Formula & Space group & Theory & Remark & Enthalpy of mixing ΔH$_{mix}$ from the Fd$\bar{3}$m end members Y$_{2}$Hf$_{2}$O$_{7}$ and Y$_{2}$Zr$_{2}$O$_{7}$ [meV per atom] \\
\hline
Y$_{2}$HfZrO$_{7}$ & Imma, orthorhombic & PW91 & doubtful: it includes the strain energy of another functional's geometry & 0.226 \\